Computed values

* BaTeSe₂ [C2/c, no. 15], neutral point defect V_Se, 32-atom supercell, referenced to the pure elements: PBEsol formation energy E_f 0.78 eV
* Y2Pd6B [P4/mmm], neutral Y vacancy, 36-atom cell, from the pure elements: GAM (remark: doubtful: it includes the strain energy of another functional's geometry) formation energy E_f 2.45 eV
* PdCoAs₆ [C2/m, no. 12], neutral point defect V_As (site 2 of 4), 32-atom supercell, referenced to the pure elements: PBEsol formation energy E_f 1.97 eV
* ZnNa₂O₂ [P2₁/c, no. 14], neutral point defect Oᵢ, 40-atom supercell, referenced to the pure elements: LDA (remark: doubtful: it includes the strain energy of another functional's geometry) formation energy E_f -0.11 eV
* SnIn₆Ag₂ [Cm, no. 8], neutral point defect Sn_In (site 6 of 6), 27-atom supercell, referenced to the pure elements: mBEEF (remark: doubtful: it includes the strain energy of another functional's geometry) formation energy E_f 0.13 eV
* Sn₅InY₈ [I4̄, no. 82], neutral point defect Y_Sn (site 2 of 2), 28-atom supercell, referenced to the pure elements: SG4 (remark: doubtful: it includes the strain energy of another functional's geometry) formation energy E_f 3.25 eV
* AlRu₄Hf₃ [R3̄m, no. 166], neutral point defect V_Ru (14-fold site), 32-atom supercell, referenced to the pure elements: PBEsol formation energy E_f 2.51 eV
* InGa6AlN8 [P3m1], neutral Ga vacancy (site 2 of 6), 48-atom cell, from the pure elements: PET-OMat-S (machine-learned potential) formation energy E_f 6.49 eV
* Cu2InAlSSe3 [P1], neutral S vacancy, 40-atom cell, from the pure elements: r2SCAN formation energy E_f 3.19 eV
* Sn₃Ge₇Si₂ [C2, no. 5], neutral point defect V_Ge (site 3 of 6), 36-atom supercell, referenced to the pure elements: r2SCAN+SOC (remark: doubtful: it includes the strain energy of another functional's geometry) formation energy E_f 2.77 eV
* IrLa₄Se₂S [P2/m, no. 10], neutral point defect V_Ir, 32-atom supercell, referenced to the pure elements: TM (remark: doubtful: it includes the strain energy of another functional's geometry) formation energy E_f 1.17 eV
* GaInTi₂ [P4/mmm, no. 123], neutral point defect Oᵢ, 32-atom supercell, referenced to the pure elements: HSE06 (remark: doubtful: it includes the strain energy of another functional's geometry) formation energy E_f -2.73 eV